{"compound": "Cd3ZnS2Te2(11-20) surface", "space_group": "#156", "system": "4.3-Å-thick slab", "method": "r²SCAN", "E_vac − E_CBM [eV]": 3.3}
{"compound": "TiMo8", "space_group": "I4/mmm", "method": "EAM (force field)", "frequency of the lowest Γ-point optical mode (negative values denote imaginary frequencies) [1/cm]": 136.3}
{"compound": "AlB2", "space_group": "P6/mmm", "system": "Pt substituting for Al, 1 in 24", "method": "r²SCAN", "unit-cell parameter a [angstrom]": 2.999, "c [angstrom]": 3.275, "average nearest-neighbor distance at the 12-coordinate dopant site [angstrom]": 2.439, "volume change per atom [%]": 0.613}
{"compound": "Ni-Cu compound NiCu", "space_group": "#166", "method": "r²SCAN", "unit-cell parameter a [angstrom]": 2.488, "c [angstrom]": 24.51, "theoretical density [g/cm³]": 9.272, "avg. NN distance rNN [angstrom]": 2.461, "shortest nearest-neighbor distance [angstrom]": 2.435}
{"compound": "hafnium tungsten silicide (HfWSi)", "space_group": "#62", "system": "nickel-on-silicon substitution, 1/8 substitution", "method": "PET-OMat-S (machine-learned potential)", "substitutional energy [eV]": 1.5}
{"compound": "Fe3Pt2Pd", "space_group": "P4/mmm", "system": "(101) surface, 10.4 Å film", "method": "PBEsol", "net magnetic moment μ [μ_B/atom]": 1.7}
{"compound": "Ta-V-W compound TaVW4", "space_group": "#123", "method": "r²SCAN", "density of states N(E) averaged over approximately EF ± 0.2 eV [states/eV per atom]": 0.418}
{"compound": "Ta-Mo compound TaMo6", "space_group": "#148", "system": "lead-on-tantalum substitution, 1/5 substitution", "method": "r2SCAN-L", "remark": "doubtful: it includes the strain energy of another functional's geometry", "substitutional energy [eV]": 3.0}